Calculated properties

Compound  System  Functional  Result
(100) face of silicon, 2×1 reconstructed and covered with one hydrogen per dimer atom, after 5.1 hydrogen atoms per square nanometer are swapped for chlorine  recoil ejection of SiCl from the surface, SiCl with 3 Si-Si bonds to the surface given 9.554 eV of translational energy straight out along the normal, its Si starting 1.93 Å under the highest atom, single run in a 1.18 nm² cell at 0 K  r²SCAN molecular dynamics  largest displacement in the slab (as the SiCl comes clear) 1.41 Å
hydroxylated α-Al2O3(1-102), with 4.1 terminal OH and 4.1 bridging OH per nm²  recoil ejection of OH from the surface, kick along the outward normal to the group OH as a whole, which has 1 O-Al bond to the surface and whose O lies 0.75 Å below the highest atom, 1.22 nm² cell at 0 K, one trajectory after a recoil of 6.946 eV  r²SCAN molecular dynamics  largest displacement in the slab (as the OH comes clear) 0.37 Å
Si0.5Ge0.5(100)-(2×1), with one H on each dimer atom, then modified (H replaced by F: 6.5 per nm²)  recoil ejection of SiF3 from the surface, COM kick to SiF3 along the outward normal, E_recoil = 3.594 eV, 1 Si-Ge bond to slab, group's Si at depth 0.98 Å from topmost atom, A_cell = 1.22 nm², T = 0 K, one run  r²SCAN molecular dynamics  largest displacement in the slab (as the SiF3 comes clear) 0.82 Å
Cl-passivated 2×1 Ge(100) surface with each dimer atom capped by a single Cl  recoil ejection of GeCl from the surface, GeCl with 3 Ge-Ge bonds to the surface given 6.496 eV of translational energy straight out along the normal, its Ge starting 2.03 Å under the highest atom, single run in a 1.28 nm² cell at 0 K  r²SCAN molecular dynamics  largest displacement in the slab (as the GeCl comes clear) 1.25 Å
β-phase Si3N4(10-10) functionalized with 4.5 NH2 nm⁻² and 4.5 NH nm⁻²  recoil ejection of Si(NH2) from the surface, single trajectory, recoil energy 18.95 eV, whole Si(NH2) group kicked along the outward surface normal, 3 Si–N bonds to the surface, group's Si atom 2.23 Å below the topmost atom, 1.32 nm² cell, 0 K  r²SCAN molecular dynamics  largest displacement in the slab (as the Si(NH2) comes clear) 1.25 Å
copper (111) (clean starting surface, added bromine coverage 1.5 nm⁻²)  recoil ejection of CuBr from the surface, kick along the outward normal to the group CuBr as a whole with ligands that it shared with its neighbours, which has 9 Cu-Cu and 2 Br-Cu bonds to the surface and whose Cu lies 2.02 Å below the highest atom, 0.66 nm² cell at 0 K, one trajectory after a recoil of 5.29 eV  r²SCAN molecular dynamics  largest displacement in the slab (as the CuBr comes clear) 0.19 Å
hydroxylated monoclinic HfO2(001), with 7.6 bridging OH per nm²  recoil ejection of OH from the surface, single trajectory, recoil energy 7.952 eV, whole OH group kicked along the outward surface normal, 2 O–Hf bonds to the surface, group's O atom 0.51 Å below the topmost atom, 1.06 nm² cell, 0 K  r²SCAN molecular dynamics  largest displacement in the slab (as the OH comes clear) 0.48 Å